Q: What does HSE06-D3(BJ)//r2SCAN+rVV10 give for the reaction O-H* + HfCl4 → O-HfCl3* + HCl at a full inhibitor layer of benzotriazole (bound by benzotriazole + OH* → C6H4N3* + H2O; 4.2 per nm²), less one molecule per cell, on amorphous HfO$_{2}$ with 6.7 OH/nm² (1.19 nm² supercell) (remark: not checked against measurements; an unconfirmed saddle; one patch of a glass that a learned potential made)?
A: The transition-state energy (relative to the separated reactants) is -0.19 eV, the activation barrier (from the adsorbed state) is 0.93 eV and the shift of the transition-state energy by the inhibitor (inhibited less uninhibited surface, each at its best site) is 1.57 eV.